Calculated properties

We ran r2SCAN+U on Tl2PuCl6 (P21/c) and found that its on-site magnetic moment m_Pu is 3.87 μ_B.
When Ti₁₂GaSn₃ (Pmmm) is calculated with r²SCAN, the on-site magnetic moment m_Ga is -0.05 μ_B.
We ran r²SCAN on V4FeGaC2 (P-6m2) and found that its on-site magnetic moment m_Fe is 2.78 μ_B and its on-site magnetic moment m_C is 0.04 μ_B.
We ran r²SCAN on K₂CuCl₄·2H₂O (P4₂/mnm) and found that its on-site magnetic moment m_Cu is 0.67 μ_B.
When Ba2ThPuS6 (P21/c) is calculated with r2SCAN+rVV10, the on-site magnetic moment m_Pu is 3.96 μ_B.
When CaCe2PuN4 (Imma) is calculated with r²SCAN, the on-site magnetic moment m_Pu is 4.25 μ_B.
When V₂MnSi₆ (C222) is calculated with r²SCAN, the on-site magnetic moment m_Mn is 1.18 μ_B.
When PtCrO4 (I41md) is calculated with r²SCAN, the on-site magnetic moment m_Pt is -0.08 μ_B and the on-site magnetic moment m_Cr is 1.94 μ_B.
We ran r²SCAN on Pd6PtAu2 (C2/m) and found that its on-site magnetic moment m_Pt is 0.51 μ_B and its on-site magnetic moment m_Au is 0.03 μ_B.
We ran r²SCAN on D03 triiron silicide and found that its on-site magnetic moment m_Si is -0.09 μ_B.
We ran r²SCAN on Fe₃Ni₂ (Immm) and found that its on-site magnetic moment m_Ni is 0.84 μ_B. Measurements on Fe0.6Ni0.4 (alloy, Fm-3m) find an ordered moment of 0.83 μB (polycrystal, for Ni, 298 K, disordered, neutron scattering).
We ran r2SCAN+U on BaZnMnF₆ (P312) and found that its on-site magnetic moment m_Mn is 4.26 μ_B.